DFT results

When Mg$_\text{W}$ in scheelite CaWO$_{4}$ (sublattice concentration 1/8) is calculated with PBEsol, the net spin moment of the cell is 4 μB and the largest spin moment on one atom is 0.710 μB.
We ran PBEsol on Ga$_\text{Cd}$ in Pb$_{3}$CdSSe$_{3}$ (P1) (sublattice concentration 1/4) and found that its substitution energy is 0.68 eV.
When bulk CuNb2O6 (phase not stated) is measured, the band gap is 1.9 eV. We ran r²SCAN+D3(BJ) on the (100) surface of CuNb2O6 (P-1) (3.6 Å film) (remark: not the ground state) and found that its calculated band gap is 1.04 eV.
When Fe$_{2}$AlSi (P4/mmm) is calculated with PBEsol+DMFT, the largest lasting moment of a d shell in the paramagnet is 0.204 μB, the largest instantaneous moment of a d shell is 1.592 μB and the mass enhancement of the quasiparticles is 1.369.